Calculated properties

crystal & case & theory & remark & Cu 2p3/2 XPS peak position on a Fermi-referenced binding-energy scale calibrated with one measured line [eV] & XPS chemical shift of Cu 2p3/2 from the substrate component [eV] \\
\hline
clean Cu(111) & surface Cu atom (bonded to 9 Cu, and to Mg of the adsorbate; level with the adsorbate-free surface's top heavy atom; one of 4 alike) beside intact adsorbed MgCp2, 1.14 nm⁻² coverage & PBEsol ΔSCF on r2SCAN+rVV10 geometries & its lab check passed, but had no case like this; partly dissociated, with a bond stretched by over 18%; at best metastable, as a reacted form is lower & 932.57 & -0.24 \\